## cubic nickel(II) oxide
PBE results
remark: not the ground state
lattice constant a: 4.203 Å
density: 6.682 g/cm³
mean distance to the nearest neighbour: 2.102 Å
shortest distance from Ni to its first shell of neighbours: 2.102 Å
longest distance from Ni to its first shell of neighbours: 2.102 Å
experiment: a = 4.176 Å (single crystal), density 6.67 g/cm³ (bunsenite)

## rhombohedral Cs4PbCl6 (R-3c)
PBE results
lattice constant a: 13.46 Å
lattice constant c: 16.82 Å
density: 3.590 g/cm³
mean distance to the nearest neighbour: 3.162 Å
shortest distance from Pb to its first shell of neighbours: 2.923 Å
longest distance from Pb to its first shell of neighbours: 2.923 Å
experiment: a = 13.182, c = 16.641 Å

## tetragonal SrCaTiSnO6 (I-4)
PBE results
lattice constant a: 5.585 Å
lattice constant c: 8.079 Å
density: 5.143 g/cm³
mean distance to the nearest neighbour: 2.095 Å

## HfZrGe2Se8 (C222)
PBEsol results
lattice constant a: 7.224 Å
lattice constant b: 12.49 Å
lattice constant c: 7.221 Å
density: 5.335 g/cm³
mean distance to the nearest neighbour: 2.551 Å
shortest distance from Zr to its first shell of neighbours: 2.626 Å